Calculated properties

formula & symmetry & theory & result & observed \\
\hline
BaAg2Sn2 & I4/mmm & DFT (r2SCAN) & shear modulus μ 16.4 GPa; Young modulus 44.5 GPa; Poisson ratio 0.36; crystal density 7.20 g/cm^3; bulk modulus B 51.1 GPa; universal elastic anisotropy (A$_{U}$) 0.62 & density = 7.47 g/cm³ (ThCr2Si2 type, X-ray density, X-ray diffraction) \\
Ba$_{4}$TiNb$_{3}$O$_{12}$ & Im$\bar{3}$m & r2SCAN+U & avg. Bader vol. (Ba) 21.0 Å^3; avg. Bader vol. (Ti) 7.5 Å^3; avg. Bader vol. (Nb) 9.7 Å^3; avg. Bader vol. (O) 12.5 Å^3 & - \\
FeAlBr6 & Cm & r2SCAN+U+rVV10 & E$_{form}$ -0.89 eV atom⁻¹ & - \\
Cs$_{5}$AsSe$_{4}$F$_{2}$ & Amm2 & r2SCAN+rVV10 & hole effective mass along b 6.6 mₑ; hole effective mass along c 15 mₑ & - \\
Rb$_{3}$MgPa$_{3}$S$_{8}$ & R$\bar{3}$m & r2SCAN+rVV10 & net magnetization 0.11 T; spin polarisation at the Fermi level 100 % & - \\
Sc$_{4}$PtGa$_{12}$ & Im$\bar{3}$m & DFT (r2SCAN) & volume-normalized absorption cross section of a small nanosphere in water (400–700 nm) 13 μm²/μm³; volume-normalized absorption cross section of a small nanosphere in water (700–1350 nm) 3.6 μm²/μm³ & - \\
Sc2MnCo5B2 & P4/mbm & DFT (r2SCAN) & Sc 3d PDOS per atom integrated over occupied states 2.0; scandium 3d band centre (filled states only, Fermi level at zero) -2.35 eV; Mn 3d PDOS per atom integrated over occupied states 5.7; manganese 3d band centre (filled states only, Fermi level at zero) -2.29 eV; Co 3d PDOS per atom integrated over occupied states 7.9; cobalt 3d band centre (filled states only, Fermi level at zero) -1.98 eV & - \\
ordered Ta$_{0.4}$Nb$_{0.6}$ & C2/m & DFT (r2SCAN) & unscreened intraband plasma energy 6.82 eV; lowest unscreened intraband plasma energy over electric-field directions 6.52 eV; lowest plasmon energy 13.66 eV; plasmonic figure of merit −ε′/ε″ at 633 nm 0.22; solar absorptance of an opaque sample 31 %; T$_{lum}$ (film thickness 10 nm) 30 % & - \\
Ru2NbSi & P4/mmm & DFT (r2SCAN) & lightness in the CIE L*a*b* color space 77; a* (CIELAB colour) 1; b* value 2; C*$_{ab}$ 2 & - \\
Ba6Pt2P & C2/m & r2SCAN+rVV10 & elastic constant C$_{11}$ 17.8 GPa; elastic constant C$_{12}$ 10.6 GPa; elastic constant C$_{13}$ 14.2 GPa; elastic constant C$_{22}$ 34.8 GPa; elastic constant C$_{23}$ 9.2 GPa; elastic constant C$_{33}$ 22.9 GPa & - \\
ZnNiGe2O6 & C2/c & r2SCAN+U & electron band mass 0.32 mₑ & - \\
La$_{2}$PdAgZn$_{4}$ & Amm2 & DFT (r2SCAN) & NN Zn–Zn separation 2.57 angstrom; Pd–Zn nearest-neighbor distance 2.73 angstrom; Ag–Zn nearest-neighbor distance 2.76 angstrom; La–Pd nearest-neighbor distance 2.87 angstrom; La–Ag nearest-neighbor distance 2.96 angstrom & - \\
VFeRu & P$\bar{3}$m1 & DFT (r2SCAN) & E$_{form}$ -0.20 eV atom⁻¹ & - \\
C12H10ClN3O4 & P-1 & r2SCAN+rVV10 & E$_{form}$ -0.21 eV atom⁻¹ & - \\
Mo$_{2}$SBr$_{2}$ & Cmcm & r2SCAN+rVV10 & Mo 4d PDOS per atom integrated over occupied states 5.1; molybdenum 4d band centre (filled states only, valence band top at zero) -2.85 eV; S 3p PDOS per atom integrated over occupied states 4.4; sulfur 3p band centre (filled states only, valence band top at zero) -4.42 eV; Br 4p PDOS per atom integrated over occupied states 5.2; bromine 4p band centre (filled states only, valence band top at zero) -4.18 eV & - \\
K2MnGeBr6 & R-3 & hybrid DFT (HSE06) & largest sphere-integrated Mn moment magnitude 4.53 μ_B & - \\